Calculated properties

Within PBEsol, In randomly substituted for Ru in AlRu (space group Pm3̄m) (2.8 defects per 100 lattice sites, i.e. 6% of the Ru sublattice) is found to have a shortest distance from In to the nearest In of 3.18 Å, a shortest distance from In to the nearest Ru of 2.74 Å, a shortest distance from In to the nearest Al of 2.65 Å, a shortest distance from Ru to the nearest Ru of 2.87 Å, a shortest distance from Ru to the nearest Al of 2.42 Å and a shortest distance from Al to the nearest Al of 2.66 Å.